Simulation summary

HSE06 gives BaNiF₄ in #36 (using the r²SCAN-D3 relaxed structure) (remark: on the structure from r²SCAN+D3, of the electrons alone, at long wavelengths) a refractive index of 1.55 and a birefringence of 0.0396. When NaClO3 (P213) is measured, the refractive index is 1.513 (at 656.3 nm, 298 K). r2SCAN0 gives NaClO3 in P213 (remark: of the electrons alone, at long wavelengths) a refractive index of 1.49 and a birefringence of 0.000.